r2SCAN and r2SCAN+rVV10 predicts that RbInTe2 in I4/mcm has a static dielectric constant κ of 9.4.